Calculated properties

With DFT-PBE, we obtain for GaN [P63/mmc] (started as NiAs type) a total energy per atom referenced to the wurtzite (B4) structure of 608.0 meV atom⁻¹.

With GFN1-xTB (tight binding), we obtain for InN [P-6m2, No. 187] (initial structure: WC type) a total energy per atom referenced to the wurtzite (B4) structure of 391.1 meV atom⁻¹.

Calculations on CdS [P-6m2, No. 187] with DFT-PBEsol (remark: doubtful: it includes the strain energy of another functional's geometry) yield a total energy per atom referenced to the wurtzite (B4) structure of 293.7 meV atom⁻¹.

Calculations on BN [P-6m2, No. 187] with DFT-r2SCAN (remark: doubtful: it includes the strain energy of another functional's geometry) yield a total energy per atom referenced to the wurtzite (B4) structure of 2696 meV atom⁻¹.